DFT results

[PBE0-D3(BJ)//ωB97X-D3(BJ)] gas-phase reaction W(OH)Br4 + H2O → W(OH)2Br3 + HBr (remark: the same calculation in ωB97M-V missed its lab check on activation energies; strong spin-orbit coupling is left out): activation enthalpy ΔH‡ at 298 K for the doublet pathway from isolated reactants = 2.5 kJ mol⁻¹
[r2SCAN-D4//ωB97X-D3(BJ)] gas-phase reaction SiCl3OH + H2O → SiCl2(OH)2 + HCl (remark: the same calculation in ωB97M-V missed its lab check on activation energies; part of the path wasn't followed, so the barrier may be higher): Δ‡H at 298 K (singlet PES, referenced to separated reactants) = 56.7 kJ mol⁻¹